HSE06 on r²SCAN geometries run on amorphous gallium zinc oxide with an atomic Ga:Zn ratio of 2:1, Zn atom (neighbours O at 1.94, 1.99, 2.02 and 2.02 Å; nearest metal Zn at 2.89 Å; 4.64 Å from the defect) at an O vacancy (charge +1; the missing O was bonded to 2 Ga and 1 Zn; nearest metals Ga at 1.5 Å, Zn at 2.3 Å, Ga at 2.4 Å, Ga at 3.0 Å and Ga at 3.1 Å) (remark: a learned potential made the glass; this form is never the stable one in HSE06) finished: local s spin magnetization inside the PAW sphere = 0.003 electrons, np↑ − np↓ within the atomic PAW sphere = 0.002 electrons, nd↑ − nd↓ in the atom's PAW sphere = 0.001 electrons